DFT results

NbRb3O8 [I-42m, No. 121] | PBEsol | volume: 16.6 Å³ per atom
ordered Ga0.5Al0.5N [P3m1, No. 156], +0.5% biaxial strain in the (10-10) plane | LDA | volume: 10.8 Å³ per atom
lithium metathioborate [I-42d, No. 122] | MACE-MPA-0 (machine-learned potential) | B0: 80 GPa
Hg3Cd5S7Se [R3m, No. 160] | LDA | formation energy from the elements: -0.55 eV/atom